First-principles data

When a sheet of HfSbS4 is calculated with r2SCAN+SOC, the average DOS within approximately ±0.4 eV of the Fermi level is 0.251 states/eV per atom. We ran GAM on La2IrNi4Sb3 (space group P-4m2) and found that its average DOS within approximately ±0.4 eV of the Fermi level is 0.931 states/eV per atom. We ran sX-LDA on the (100) surface of Cs4RhO4 (space group I4/m) (17.2 Å film) (remark: not the ground state) and found that its net magnetic moment μ is 0.33 Bohr magnetons per atom. When Ga replacing Ge (next to 1 C) in Ge₅Si₉C₂ (space group Pmm2) (1-in-20 replacement) is calculated with PBEsol, the average DOS within approximately ±0.4 eV of the Fermi level is 0.084 states/eV per atom. We ran r2SCAN+D4 on the GaCd₂AgSe₄ (010) surface (space group Cm) (6.3 Å thick) (remark: doubtful: it includes the strain energy of another functional's geometry) and found that its γ_surf is 0.39 J/m^2. We ran LDA on Pt replacing Fe in Al₆Fe (space group Cmcm) (1-in-4 replacement) and found that its average DOS within approximately ±0.4 eV of the Fermi level is 0.374 states/eV per atom. When the InSc₃N₄ (010) surface (space group Pmmn) (11.3 Å thick) is calculated with HSE12, the VBM depth below vacuum is 4.47 eV. When Ag replacing Mg in Mg₂C (space group Fm3̄m) (1-in-16 replacement) is calculated with r²SCAN, the lattice parameter a is 5.432 Å, the average bond length at the dopant site (4 nearest neighbors) is 2.455 Å and the change in cell volume per atom is 0.989 %.